{"compound": "BaBiO2Br", "space_group": "I4mm", "system": "-1% uniaxial strain along [110]", "method": "HSE06@PBE", "theoretical band gap [eV]": 2.93}
{"compound": "TiSiO4", "space_group": "Cmmm", "system": "+2.4% uniaxial strain along [100], other dimensions held", "method": "GGA-PBE", "theoretical band gap [eV]": 1.11}
{"compound": "LaN3O9", "space_group": "C222_1, #20", "method": "PBE0@PBE", "theoretical band gap [eV]": 3.18}
{"compound": "Cd2Zn3S5", "space_group": "R3m", "method": "HSE03", "theoretical band gap [eV]": 2.39}
{"compound": "Cs2TiF6 (cesium hexafluorotitanate(IV))", "space_group": "P-3m1, #164", "system": "uniaxial [1-100] strain of +2.4%", "method": "GGA-PBEsol", "theoretical band gap [eV]": 5.02}
{"compound": "Sc2Se2Te", "space_group": "R3m", "system": "-1% biaxial strain in the (0001) plane", "method": "SCAN", "theoretical band gap [eV]": 0.29}
{"compound": "ordered CoSi0.25Ge0.75", "space_group": "Pm, #6", "system": "constrained to the Pt4SiGe3 lattice", "method": "r²SCAN", "theoretical band gap [eV]": 0.00}
{"compound": "AlBN2", "space_group": "Cm", "system": "-0.5% biaxial strain in the (001) plane", "method": "GGA-PBE", "theoretical band gap [eV]": 2.15}